Calculated properties

HfS2 (P-3m1) with 4.17% of the Hf sites occupied by V (6.2×10²⁰ cm⁻³), bulk layered crystal, periodic array of neutral dopants, at the undoped r2SCAN+rVV10 lattice, no spin-orbit coupling by LAK on r2SCAN+rVV10 geometries (remark: not checked against measurements) -> calculated E − E_VBM of the second-lowest majority-spin impurity band in the gap, band average 0.82 eV, calculated bottom of the second-lowest majority-spin impurity band in the gap above the valence band edge 0.78 eV, calculated maximum energy of the second-lowest majority-spin in-gap impurity band above the VBM 0.83 eV, filling fraction of the second-lowest in-gap impurity band in the majority-spin channel 0.0 %, second-lowest majority-spin in-gap impurity-band weight on V 80 %, fraction of the second-lowest majority-spin in-gap impurity band localized on the neighbors of V 9 %